Crystal; Symmetry; System; Theory; Strain energy [meV/atom]; Average in-plane stress (σxx + σyy)/2 (tensile > 0) [GPa]
In6AlGaS8; Amm2; +2.4% biaxial strain in the (010) plane, other dimensions held; r²SCAN; 5.919; 1.518